H-covered Ge(110) with one adatom bound to each topmost Ge, etch step (*Ge)(*GeH)2Ge(OH) + H2O(g) → (*Ge)(*GeH)Ge(OH)2 + *GeH2 (H2O breaking the Ge-Ge chain bond), computational cell spanning 1.36 nm² in the surface plane | RPBE//r²SCAN+rVV10 (remark: r2SCAN+rVV10 missed its lab check on barriers) | barrier height ΔE‡ above the adsorbed pre-reaction complex 2.43 eV | energy of the transition state with respect to the infinitely separated reactants 2.32 eV | backward barrier 0.80 eV
amorphous SiO2 with 4.1 OH per nm², etch step (*O)Si(OH)3 + H2O(g) + NH3(g) → *OH + NH3(g) + Si(OH)4(g) (H2O breaking the last Si-O back bond, with NH3 as the proton's relay; once the site has reacted with 2 H2O), at the Si that starts bonded to O at 1.60, O at 1.61, O at 1.63 and O at 1.64 Å, whose 1.63 Å bond breaks, 1.45 nm² cell | HSE06-D3(BJ)//r²SCAN+rVV10 (remark: r2SCAN+rVV10 missed its lab check on barriers; a higher saddle may lie on the way; one patch of a glass that a learned potential made; one site of one small amorphous model; the reference surface relaxed to a lower form; the surface is metastable, as it has a lower form) | barrier height ΔE‡ above the adsorbed pre-reaction complex 1.33 eV | energy of the transition state with respect to the infinitely separated reactants -0.13 eV | reverse barrier height (from an intermediate state) 1.06 eV | effective barrier (largest energy rise from an earlier to a later state along the pathway, including desorption) 2.39 eV